Computed values

| formula | space group | functional | result |
|---|---|---|---|
| C16H28MnN10O10 | No. 2 | r²SCAN+rVV10 | mean Bader charge on manganese atoms 1.58 e; mean Bader charge on carbon atoms 0.65 e; mean Bader charge on oxygen atoms -1.29 e; mean Bader charge on nitrogen atoms -0.86 e; mean Bader charge on hydrogen atoms 0.34 e |
| ZrFeTe2 | No. 53 | r²SCAN+rVV10 | mean Bader charge on iron atoms 0.12 e; mean Bader charge on zirconium atoms 1.44 e; mean Bader charge on tellurium atoms -0.78 e |